intermetallic MgLa2Ni2 (P4/mbm), neutral lanthanum vacancy (V(La)), 30-atom supercell; GGA-PBEsol; near-Fermi-level density of states (DOS, window half-width ≈ 0.4 eV): 0.726 states/eV per atom
niobium nitride NbN (P-3m1); r²SCAN; near-Fermi-level density of states (DOS, window half-width ≈ 0.4 eV): 0.308 states/eV per atom